Computed values

CaTe2 (#205) was studied in r2SCAN+rVV10, where its volume equals 35.5 Å³/atom.
LaNb7O19 (#150) was studied in TASK, where its calculated energy difference ΔE_g between the smallest direct and fundamental band gaps in TASK equals 0.28 eV.